| Compound | Symmetry | System | Method | Result |
|---|---|---|---|---|
| Al | Fm$\bar{3}$m | substitutional Cu-Ti pair (both on Al sites), supercell of 108 sites, pair distance 2.91 Å, ideal sites 2.82 Å apart, 4 shared host neighbours | DFT-r2SCAN | change in relaxation volume upon pair formation 0.5 Å^3; largest displacement among the host lattice atoms 0.06 Å; Bader charge on Cu -0.89 e; nearest Cu–Al separation 2.71 Å; displacement of Cu from the ideal lattice site 0.07 Å; Bader charge on Ti 0.92 e |
| Cu | Fm$\bar{3}$m | substitutional Si-S pair (both on Cu sites), supercell of 108 sites, pair distance 3.79 Å, ideal sites 3.57 Å apart, 4 shared host neighbours | DFT-r2SCAN | change in relaxation volume upon pair formation 0.2 Å^3; largest displacement among the host lattice atoms 0.06 Å; Bader charge on Si 0.08 e; nearest Si–Cu separation 2.51 Å; displacement of Si from the ideal lattice site 0.01 Å; Bader charge on S -0.75 e |